According to BEEF-vdW, the (101̄1) face of rhombohedral Pt₂AuSn₄ (No. 166) (11.3 Å film) (remark: doubtful: it includes the strain energy of another functional's geometry) has a surface energy of 0.59 J/m2.